{"formula": "gas-phase dissociation TiMe2 → TiMe + CH3", "xc": "r²SCAN-D4//ωB97X-D3(BJ)", "remark": "not checked against measurements", "bond dissociation energy at 0 K [eV]": 2.54}
{"formula": "bond scission in a free InCl3(AsH3) molecule to form InCl3 and AsH3", "xc": "ωB97M-V//ωB97X-D3(BJ)", "remark": "not checked against measurements", "bond dissociation energy at 0 K [eV]": 0.57}
{"formula": "splitting of a free BiF2 molecule into neutral BiF and F fragments", "xc": "r²SCAN-D4//ωB97X-D3(BJ)", "remark": "not checked against measurements", "bond dissociation energy at 0 K [eV]": 3.85}
{"formula": "splitting of a free HfCl3(NCO) molecule into neutral HfCl2(NCO) and Cl fragments", "xc": "PBE0-D3(BJ)//ωB97X-D3(BJ)", "remark": "not checked against measurements", "bond dissociation energy at 0 K [eV]": 5.23}
{"formula": "gas-phase dissociation IrCp(PF3) → IrCp + PF3", "xc": "r²SCAN-D4//ωB97X-D3(BJ)", "remark": "not checked against measurements; a ground state's spin is unsure", "bond dissociation energy at 0 K [eV]": 3.08}
{"formula": "splitting of a free CH2SH molecule into neutral H2CS and H fragments", "case": "parent molecule: sulfanylmethyl radical", "xc": "B2GP-PLYP-D3(BJ)//ωB97X-D3(BJ)", "remark": "not checked against measurements", "bond dissociation energy at 0 K [eV]": 1.82}
{"formula": "bond scission in a free SiF3(NCO) molecule to form SiF3 and NCO", "xc": "r²SCAN-D4//ωB97X-D3(BJ)", "remark": "not checked against measurements", "bond dissociation energy at 0 K [eV]": 5.27}
{"formula": "the gas-phase dissociation GeMeBr3 → GeBr3 + CH3", "xc": "CCSD(T)//ωB97X-D3(BJ)", "remark": "not checked against measurements", "bond dissociation energy at 0 K [eV]": 3.25}
{"formula": "bond scission in a free CF3COOH molecule to form CF3 and HOCO", "case": "parent molecule: trifluoroacetic acid", "xc": "PBE0-D3(BJ)//ωB97X-D3(BJ)", "remark": "not checked against measurements", "bond dissociation energy at 0 K [eV]": 3.71}
{"formula": "splitting of a free AsOCl3 molecule into neutral AsOCl2 and Cl fragments", "xc": "r²SCAN-D4//ωB97X-D3(BJ)", "remark": "not checked against measurements", "bond dissociation energy at 0 K [eV]": 2.74}
{"formula": "gas-phase dissociation Mg(OH)(OMe) → Mg(OH) + OCH3", "xc": "B2GP-PLYP-D3(BJ)//ωB97X-D3(BJ)", "remark": "not checked against measurements", "bond dissociation energy at 0 K [eV]": 4.05}
{"formula": "gas-phase dissociation Si(NMe2)(OEt) → Si(NMe2) + OEt", "xc": "ωB97M-V//ωB97X-D3(BJ)", "remark": "not checked against measurements; a structure keeps a stray imaginary mode", "bond dissociation energy at 0 K [eV]": 4.59}
{"formula": "the gas-phase dissociation SiF2(OiPr) → SiF2 + OiPr", "xc": "ωB97M-V//ωB97X-D3(BJ)", "remark": "not checked against measurements", "bond dissociation energy at 0 K [eV]": 2.71}
{"formula": "the gas-phase dissociation GaMe2(SMe) → GaMe2 + SMe", "xc": "ωB97M-V//ωB97X-D3(BJ)", "remark": "not checked against measurements", "bond dissociation energy at 0 K [eV]": 3.56}
{"formula": "gas-phase dissociation SnH2Me → SnHMe + H", "xc": "B2GP-PLYP-D3(BJ)//ωB97X-D3(BJ)", "remark": "not checked against measurements", "bond dissociation energy at 0 K [eV]": 1.90}
{"formula": "gas-phase dissociation FeCp(CO) → Fe(CO) + Cp", "xc": "ωB97M-V//ωB97X-D3(BJ)", "remark": "not checked against measurements; a ground state's spin is unsure", "bond dissociation energy at 0 K [eV]": 4.12}
{"formula": "the gas-phase dissociation RhCp(OH2) → RhCp + H2O", "xc": "B2GP-PLYP-D3(BJ)//ωB97X-D3(BJ)", "remark": "not checked against measurements", "bond dissociation energy at 0 K [eV]": 0.57}
{"formula": "gas-phase dissociation IrCp(CO)(PH3) → IrCp(PH3) + CO", "xc": "B2GP-PLYP-D3(BJ)//ωB97X-D3(BJ)", "remark": "not checked against measurements", "bond dissociation energy at 0 K [eV]": 3.38}
{"formula": "gas-phase dissociation TaMeCl4 → TaCl4 + CH3", "xc": "B2GP-PLYP-D3(BJ)//ωB97X-D3(BJ)", "remark": "not checked against measurements", "bond dissociation energy at 0 K [eV]": 2.39}
{"formula": "gas-phase dissociation Zr(CH2SiMe3)Cl3 → ZrCl3 + CH2SiMe3", "xc": "r²SCAN-D4//ωB97X-D3(BJ)", "remark": "not checked against measurements", "bond dissociation energy at 0 K [eV]": 3.01}
{"formula": "gas-phase dissociation Zn(EtCp)2 → Zn(EtCp) + EtCp", "xc": "B2GP-PLYP-D3(BJ)//ωB97X-D3(BJ)", "remark": "not checked against measurements", "bond dissociation energy at 0 K [eV]": 2.61}
{"formula": "the gas-phase dissociation Et2S → CH3CHSCH2CH3 + H", "case": "parent molecule: diethyl sulfide", "xc": "ωB97M-V//ωB97X-D3(BJ)", "remark": "not checked against measurements", "bond dissociation energy at 0 K [eV]": 3.89}
{"formula": "bond scission in a free Si2H5(NiPr2) molecule to form NiPr2 and Si2H5", "case": "parent molecule: (diisopropylamino)disilane", "xc": "PBE0-D3(BJ)//ωB97X-D3(BJ)", "remark": "not checked against measurements", "bond dissociation energy at 0 K [eV]": 3.44}
{"formula": "gas-phase dissociation Ti(NMe2)(OH)3 → Ti(NMe2)(OH)2 + OH", "xc": "PBE0-D3(BJ)//ωB97X-D3(BJ)", "remark": "not checked against measurements", "bond dissociation energy at 0 K [eV]": 4.45}
{"formula": "splitting of a free GaClI2 molecule into neutral GaI2 and Cl fragments", "xc": "r²SCAN-D4//ωB97X-D3(BJ)", "remark": "not checked against measurements", "bond dissociation energy at 0 K [eV]": 3.92}
{"formula": "gas-phase dissociation SiH3(CH2SiMe3) → SiH3 + CH2SiMe3", "xc": "PBE0-D3(BJ)//ωB97X-D3(BJ)", "remark": "not checked against measurements", "bond dissociation energy at 0 K [eV]": 3.63}
{"formula": "splitting of a free RuOI molecule into neutral RuO and I fragments", "xc": "B2GP-PLYP-D3(BJ)//ωB97X-D3(BJ)", "remark": "not checked against measurements; a ground state's spin is unsure", "bond dissociation energy at 0 K [eV]": 2.58}
{"formula": "bond scission in a free SeCl(SH) molecule to form SeCl and SH", "xc": "B2GP-PLYP-D3(BJ)//ωB97X-D3(BJ)", "remark": "not checked against measurements", "bond dissociation energy at 0 K [eV]": 2.33}
{"formula": "bond scission in a free InCl2(OSiH3) molecule to form InCl2 and SiH3O", "xc": "PBE0-D3(BJ)//ωB97X-D3(BJ)", "remark": "not checked against measurements", "bond dissociation energy at 0 K [eV]": 3.46}
{"formula": "bond scission in a free MnH(CO)3 molecule to form MnH(CO)2 and CO", "xc": "ωB97M-V//ωB97X-D3(BJ)", "remark": "not checked against measurements; a ground state's spin is unsure", "bond dissociation energy at 0 K [eV]": 0.75}
{"formula": "bond scission in a free Mo(CO)6 molecule to form Mo(CO)5 and CO", "xc": "PBE0-D3(BJ)//ωB97X-D3(BJ)", "remark": "not checked against measurements", "bond dissociation energy at 0 K [eV]": 1.74}
{"formula": "gas-phase dissociation GeH2Me → GeHMe + H", "xc": "B2GP-PLYP-D3(BJ)//ωB97X-D3(BJ)", "remark": "not checked against measurements", "bond dissociation energy at 0 K [eV]": 2.34}